First-principles data

Pt2Mo-type MoNi2 | HSE06 (remark: doubtful: it includes the strain energy of another functional's geometry) | formation energy: 0.06 eV/atom
Hf3NbC2N2 (space group #123) | PET-OMat-S (machine-learned potential) | formation energy: -1.31 eV/atom
ZrRuFeSn (space group F-43m) | LDA | atomic volume: 15.3 Å³/atom
In7AsSb6 (space group #160) | MS1 | electronic density of states near the Fermi level (within about 0.4 eV): 0.064 states/eV per atom